Computed values

monoclinic ZrO₂ (P2₁/c, No. 14), (Cl_O + Ga_Zr) complex, charge +1, spin 1/2, on the O site with 3 Zr at a mean 2.09 Å, about C1 symmetry, nucleus: Zr with 7 O at 2.05 to 2.30 Å, 2.05 Å from the atom with the most spin by PBEsol on HSE06 geometries (remark: this charge is never the stable one; the isotropic part is numerically unsure by about 3 MHz; the isotropic part lacks core polarization) => isotropic hyperfine parameter a for zirconium-91 10.1 MHz